Calculated properties

cubic GaAuCa₂(110) surface (space group Fm3̄m), 5.1 Å film / r2SCAN / mean distance to the nearest neighbour: 2.931 Å / distance between the film's outermost nuclei: 2.847 Å / shortest distance between two atoms: 2.890 Å
NiCu3 (space group P4/mmm), (110) surface, 5.3 Å film / r2SCAN / mean distance to the nearest neighbour: 2.458 Å / distance between the film's outermost nuclei: 3.545 Å / shortest distance between two atoms: 2.427 Å
orthorhombic Pb₂CaTe₃(010) surface (space group Immm), 9.6 Å film / HSE06 / mean distance to the nearest neighbour: 3.145 Å / distance between the film's outermost nuclei: 6.533 Å / shortest distance between two atoms: 3.092 Å
TiS (space group P63/mmc), (11-20) surface, 8.0 Å film / r2SCAN / mean distance to the nearest neighbour: 2.386 Å / distance between the film's outermost nuclei: 6.853 Å / shortest distance between two atoms: 2.297 Å
Ti4TaN4 (space group I4/m), (100) surface, 10.0 Å film / r2SCAN / mean distance to the nearest neighbour: 2.019 Å / distance between the film's outermost nuclei: 9.345 Å / shortest distance between two atoms: 1.929 Å
orthorhombic Sn₂GaAu₂(110) surface (space group Cmc2₁), 8.1 Å film / r2SCAN / mean distance to the nearest neighbour: 2.679 Å / distance between the film's outermost nuclei: 7.696 Å / shortest distance between two atoms: 2.555 Å
Au3Sb2, (0001) film, about 8 Å thick, with Pt for the outermost Au / PBEsol / mean distance to the nearest neighbour: 2.637 Å / height between the outermost atoms: 6.253 Å / distance from a replaced site to the nearest atom of the rest of the film: 2.575 Å
orthorhombic AlY₃Se₂(001) surface (space group Immm), 6.3 Å film / r2SCAN / mean distance to the nearest neighbour: 2.889 Å / distance between the film's outermost nuclei: 4.354 Å / shortest distance between two atoms: 2.838 Å
CaLa2O2, (101) film, about 12 Å thick (on the ordered crystal's own axes), with Pr for the outermost La / PBEsol / mean distance to the nearest neighbour: 2.573 Å / height between the outermost atoms: 10.22 Å / distance from a replaced site to the nearest atom of the rest of the film: 2.201 Å
trigonal Ga₂BaGe₂(112̄0) surface (space group P3̄m1), 10.8 Å film / r2SCAN / mean distance to the nearest neighbour: 2.675 Å / distance between the film's outermost nuclei: 8.954 Å / shortest distance between two atoms: 2.457 Å
tetragonal InZn₂Mg₃(110) surface (space group P4/mmm), 4.6 Å film / r2SCAN / mean distance to the nearest neighbour: 2.842 Å / distance between the film's outermost nuclei: 3.402 Å / shortest distance between two atoms: 2.726 Å
Fe5Co4 (space group I4/mmm), (110) surface, 17.8 Å film / PBEsol / mean distance to the nearest neighbour: 2.403 Å / distance between the film's outermost nuclei: 15.85 Å / shortest distance between two atoms: 2.340 Å
monoclinic MnCrY₂O₆(010) surface (space group P2₁/c), 8.5 Å film / HSE06 (remark: not the ground state) / mean distance to the nearest neighbour: 1.963 Å / distance between the film's outermost nuclei: 7.347 Å / shortest distance between two atoms: 1.848 Å
Sr4Zn (space group I4/m), (001) surface, 8.0 Å film / r2SCAN / mean distance to the nearest neighbour: 3.352 Å / distance between the film's outermost nuclei: 6.191 Å / shortest distance between two atoms: 3.268 Å
orthorhombic AgSbS₂(100) surface (space group Pnma), 6.2 Å film / HSE06 / mean distance to the nearest neighbour: 2.511 Å / distance between the film's outermost nuclei: 4.807 Å / shortest distance between two atoms: 2.401 Å
Cd2HgTe3 (space group Pmn21), (100) surface, 6.9 Å film / HSE06 / mean distance to the nearest neighbour: 2.789 Å / distance between the film's outermost nuclei: 5.023 Å / shortest distance between two atoms: 2.768 Å